AM05 gives aluminum incorporated on the tungsten sublattice (AlW) in orthorhombic tungsten diphosphide (25% Al substitution) a DOS within ~0.4 eV of EF of 0.300 states/eV per atom.